1. SrO4I2 in Ccce, no. 68: HSE06+D3 calculated minimum direct band gap 2.179 eV